Computed values

1. trimethylaluminum, Al(CH3)3, on Si(111) with a single F atop each top-layer Si, non-dissociative adsorption, θ = 0.87 nm⁻²: r²SCAN+rVV10 (remark: an idealized termination) shortest Al(adsorbate)-F(surface) bond length 2.37 Å
2. an adlayer of OH on Si-terminated IrSi(011) (axes b < a < c), 1.57 nm² cell: r²SCAN+rVV10//rev-vdW-DF2 (remark: not checked against measurements; may be far too high, as forms that rebuild the surface were set aside) average formation energy per adsorbate at a coverage of 6.4 nm⁻², relative to gas-phase H2O and H2 -1.21 eV
3. interstitial H in non-crystalline Ga-Zn oxide of metal ratio Ga:Zn = 2:1, in charge state -1, bonded as H–O(Ga)2 with O–Ga distances 1.91, 1.96 Å, next O 1.82 Å from H: r2SCAN (remark: a learned potential made the glass; this method's wavenumbers just missed their lab check) O-H stretching frequency in the harmonic approximation 3448 cm^-1, O–H bond distance 0.978 Å, QB(H) 0.62 e
4. the reaction CH2C(C)CH* → CH2CC* + CH* on Ru(0001) precovered with 3.9 O per nm², 1.02 nm² cell: optB88-vdW//rev-vdW-DF2 (remark: not checked against measurements) reaction energy relative to isolated adsorbed species, without coadsorbate interactions -0.25 eV
5. clean (111) surface of platinum, one impact of a neutral 6.8 eV Xe atom, approach at 45° from perpendicular, extrapolated incoming path passing two first-layer Pt atoms at 1.84 and 1.91 Å, target temperature 0 K, depth increasing inward from the highest host atom: r²SCAN molecular dynamics (remark: one trajectory, not a mean) projectile depth at 1.3 fs -4.31 Å, projectile depth at 24 fs -3.80 Å, projectile depth at 44.4 fs -3.33 Å, projectile depth at 64.9 fs -2.87 Å, projectile depth at 85.7 fs -2.42 Å, projectile depth at 108.1 fs -2.02 Å
6. C_Ti in C49-TiSi2(021) (Si termination, site depth 1.0 Å), axes a < c < b, C relaxes off the site: BEEF-vdW on rescaled rev-vdW-DF2 geometries (remark: the same calculation in rev-vdW-DF2 missed its lab check on pure metals; the real surface would probably be partly covered by its own adatoms; metastable, as a structure with a displaced host atom lies lower) substitutional defect formation energy (μ_C from gaseous CH4 minus 2 H2, μ_Ti from bulk solid Ti) 4.68 eV, segregation energy E_seg with respect to the same type of site at a depth of 4.5 Å (negative if this site is favoured) -1.00 eV
7. melt-quenched amorphous InGaZnO4 (quench rate 270 K/ps), In atom (bonded to 5 O; to 4 O without the defect; 3.96 Å from the defect) at an O vacancy holding one H (charge +1; as H on metal; the missing O was bonded to 1 In and 3 Zn; nearest metals Zn at 1.9 Å, Zn at 2.3 Å, In at 2.6 Å, Zn at 2.9 Å and Ga at 3.2 Å): LAK on r²SCAN geometries (remark: such values missed their lab check, which had only other elements; a learned potential made the glass; includes a lasting rearrangement of the glass) indium-115 quadrupolar coupling C_Q -315 MHz
8. gas-phase reaction AlH2(SiH3) → AlH2 + SiH3: r²SCAN-D4//PBE0-D3(BJ) (remark: not checked against measurements) bond dissociation enthalpy (BDE) at 298 K 270.0 kJ mol⁻¹
9. baddeleyite-type hafnium(IV) oxide, Na-for-Hf substitution, charge -2, spin 1/2, about C1 symmetry, nucleus: Hf with 7 O at 2.05 to 2.23 Å, 3.16 Å from the atom with the most spin: r²SCAN on HSE06 geometries (remark: this charge is never the stable one; the isotropic part lacks core polarization) ¹⁷⁷Hf isotropic hyperfine parameter a_iso -5.17 MHz, ¹⁷⁷Hf anisotropic hyperfine parameter b (A∥ = a + 2b) -0.23 MHz
10. asymmetric 47° GB with boundary planes (-3 7 -6) and (-3 1 -6) in MoSi2 with the C11b structure: r²SCAN + Landauer transport (remark: this method missed its lab check on pure metals' clean boundaries; a lower structure may exist; sensitive to the cell, as the crystal has few channels) RA 32.3 fΩ m², 1 − T̄ for electrons incident from the (-3 7 -6) grain (T̄ = mean transmission probability) 79.7 %, 1 − T̄ for electrons incident from the (-3 1 -6) grain (T̄ = mean transmission probability) 81.4 %, Landauer conductance divided by cross-sectional area 0.02495 ×10¹⁵ S/m²
11. a shorted capacitor of tetragonal (P4mm) BaTiO3 (001) between Ag(001) electrodes, 16 cation planes thick, ending in TiO2 below and BaO above, fcc Ag strained to fit the film, abrupt single-domain model, polarized toward the top interface: TASK on r²SCAN+rVV10 geometries (remark: not checked against measurements; carriers spilled into the film in r2SCAN+rVV10, so barriers and fields reflect a pinned band edge, not the interface) internal electric field along the film normal (positive along the polarization) 0.0 MV/cm
12. clean copper (111) surface, reaction C5H7O2* + H2O → Hacac + OH* at a full inhibitor layer of acetylacetone (enol) (bound by Hacac → C5H7O2* + ½ H2; 2.7 per nm²), surface cell area 1.48 nm², p = 10 Pa: transition-state theory on r²SCAN+rVV10 (remark: this method missed its lab check on layers' densities and losses; an upper limit; from a constrained structure, not a true saddle; includes a rearrangement of the surface; with estimated vibrations) Arrhenius activation energy for reaction from the adsorbed state (250 °C) 0.70 eV, log10 of the prefactor of the reaction from the adsorbed state in s⁻¹ at 250 °C 15.7, log10 of the forward rate constant from the adsorbed state (s⁻¹) at 250 °C 9.0